DFT results

Formula  Space group  Case  Theory  Remark  Result
AgMnO₂  #194  -  DFT-PBEsol  -  mean atomic volume 11.3 Å^3/atom
MoSSe₂TeV  #156  (1,1) superlattice  LDA (VWN)  -  DOS within ~0.4 eV of EF 0.422 states/eV per atom; spin polarization around the Fermi energy -11.62 %; largest on-site spin moment 0.494 μ_B
SeTeTi  -  atomically thin sheet, 2L, parallel orientation, Se eclipsing Se  DFT (LDA)  doubtful  work function φ 5.01 eV
Y2MnNiO6  P-3m1  2 + 2 superlattice  PET-OMat-S (machine-learned potential)  -  Voigt–Reuss–Hill shear modulus 64.04 GPa; E_VRH 167.5 GPa; polycrystalline Poisson's ratio ν (Hill average) 0.307; polycrystalline P-wave velocity 6.743 km/s; polycrystalline shear wave velocity 3.555 km/s; Debye temperature from elastic wave velocities 507.2 K